DFT results

RbVN$_{2}$ (Fd$\bar{3}$m, No. 227) by DFT-LDA (remark: doubtful) → hole effective mass (harmonic mean over directions) 0.250 m₀
LaLuO3 (P3m1), -0.8% biaxial strain in the (11-20) plane by r2SCAN meta-GGA → hole effective mass (harmonic mean over directions) 1.230 m₀
Cu2SiSe3 (Cc) by AK13 → hole effective mass (harmonic mean over directions) 0.422 m₀
Rb$_{2}$Sb$_{2}$TeSe$_{3}$ (P1, No. 1) by DFT (PBEsol) (remark: doubtful: two programs disagree under PBEsol) → hole effective mass (harmonic mean over directions) 1.684 m₀